r²SCAN predicts that orthorhombic LaNi5As3 in Cmcm has a density of 8.21 g/cm^3, a decomposition energy (negative if stable) of -26 meV/atom, an atomization energy per atom of 4.60 eV/atom and an electronic DOS g(E_F) of 0.71 per eV per atom.